Simulation summary

| Compound | Space group | Theory | Clamped-ion dielectric permittivity ε(∞) | Ionic dielectric constant | n | Optical birefringence | Electronic zero-frequency reflectivity R(0) | α_el [Å³ per formula unit] |
|---|---|---|---|---|---|---|---|---|
| Sr2ZnP2 | Ibam | r2SCAN and r2SCAN+rVV10 | 7.94 | 9.51 | 2.82 | 0.223 | 0.227 | 20.6 |
| Bi₂SrO₆ | P6₃/mcm, hexagonal | r²SCAN | 3.98 | 6.50 | 1.99 | 0.296 | 0.110 | 17.3 |